Q: What does r²SCAN+U give for Li₄Mn₅O₁₂ in C2 (remark: the magnetic order is undecided)?
A: The net magnetization is 0.71 μ_B/atom.

Task: estimate the r²SCAN+rVV10 result for AsCdHgI in Pmma.
Answer: net magnetization 0.00 μ_B/atom

Q: What does PBE0 give for F₈Pb₃Sr in I4/mmm?
A: The net magnetization is 0.00 μ_B/atom.

Task: estimate the rev-vdW-DF2 result for Br₅Ca₂GaLa₂ in C2/m.
Answer: net magnetization 0.00 μ_B/atom

Task: estimate the DFT-r2SCAN result for NiPZr₄ in P4/mcc.
Answer: net magnetization 0.00 μ_B/atom

Q: What does DFT-r2SCAN give for CdF₃Na in Pna2₁?
A: The net magnetization is 0.00 μ_B/atom.

Q: What does DFT-r2SCAN give for CdKP₇ in R3?
A: The net magnetization is 0.00 μ_B/atom.

Task: estimate the r²SCAN+rVV10 result for P₂SnZn in P4̄m2.
Answer: net magnetization 0.00 μ_B/atom

Task: estimate the r²SCAN+D4 result for tetradymite-type Bi₂SeTe₂ in R3̄m.
Answer: net magnetization 0.00 μ_B/atom

Q: What does DFT-r2SCAN give for HfKPtTe₃ in P2₁/m?
A: The net magnetization is 0.00 μ_B/atom.

Task: estimate the r²SCAN+rVV10 result for AlC₂CsN₄ in I4/mcm.
Answer: net magnetization 0.00 μ_B/atom

Task: estimate the DFT-r2SCAN result for YRhIrSi2 in P4/nmm.
Answer: net magnetization 0.00 μ_B/atom

Task: estimate the r²SCAN+rVV10 result for AuCl₆Cs₂Li in I4/mmm.
Answer: net magnetization 0.00 μ_B/atom

Q: What does r²SCAN+rVV10 give for N₃P₂RbS in C2/m?
A: The net magnetization is 0.00 μ_B/atom.

Task: estimate the DFT-r2SCAN result for Ca₂H₆NaRe in P2₁/c.
Answer: net magnetization 0.00 μ_B/atom

Task: estimate the DFT-r2SCAN result for NbCo2Be in Fm-3m.
Answer: net magnetization 0.00 μ_B/atom